DFT results

- amorphous InGaZnO4 of low density (5.24 g/cm³), In atom (with a share of the trapped electrons; neighbours O at 2.09, 2.17, 2.23 and 2.46 Å; nearest metal In at 2.96 Å; 2.99 Å from the defect) at interstitial H (charge -1; as a hydroxyl; nearest metals Ga at 2.5 Å, In at 2.6 Å, Zn at 2.8 Å, In at 3.0 Å and In at 3.1 Å): HSE06 ΔSCF on r2SCAN geometries (remark: not checked against measurements; a learned potential made the glass; metals trap two of the electrons, and in HSE06 such forms are almost never as stable as charge +1; without the cell's charged background, about 0.2 eV higher per unit of positive charge) core-level In 3d binding-energy shift (relative to its element's mean in the defect-free film) -0.12 eV